| Crystal | Case | Functional | Remark | Result |
|---|---|---|---|---|
| loellingite FeAs2(010) on a tetragonal SrTiN2(001) substrate | - | r2SCAN+rVV10 | - | work of separation 0.69 J/m²; shortest distance across 3.35 Å; interface dipole 2.16 eV |
| interstitial Na at the Si0.75Ge0.25/Si(110) interface | sheet concentration of 1.19×10¹⁴ atoms/cm² | r2SCAN meta-GGA | the alloy is an ordered stand-in | energy relative to the main interface site (as an interstitial, in the interior of Si) 0.15 eV; energy relative to the main interface site (as an interstitial, in the interface) 0.00 eV; energy relative to the main interface site (as an interstitial, in the interior of Si0.75Ge0.25) -0.01 eV |
| film of LaRu2 on AlP(110) | - | r2SCAN meta-GGA | - | interface energy -1.04 J/m² |
| P-3m1 Ta2C(0001) on P63/mmc Mo2GaC(0001) | - | r2SCAN+rVV10 | - | work of separation 6.85 J/m²; shortest distance across 2.91 Å; contact potential 0.30 eV |
| chalcopyrite CuBS2(103)/tetragonal SnO2(101) interface | - | r2SCAN+rVV10 with HSE06 band edges | - | valence offset (film less substrate) 1.92 eV; conduction offset (film less substrate) 1.81 eV |
| monolayer α-In2Se3 (tetrahedral In down) on NiSi2(111) | - | r2SCAN+rVV10 | - | unrelaxed work of separation 0.287 J/m²; spacing 3.205 Å; work function of the contact 4.737 eV; change of vacuum level on adding the sheet 1.150 eV |
| As substituting for Ge or Si at the Si/Si0.75Ge0.25(001) interface | sheet concentration of 0.83×10¹⁴ atoms/cm² | r2SCAN meta-GGA | the alloy is an ordered stand-in | segregation energy (from the interior of Si0.75Ge0.25) 0.00 eV; segregation energy (from the interior of Si) 0.01 eV |
| P-31m Ta2N(10-10) on P42/nmc Zn3P2(001) | - | r2SCAN+rVV10 | - | shortest distance across 2.45 Å; interface dipole -0.17 eV |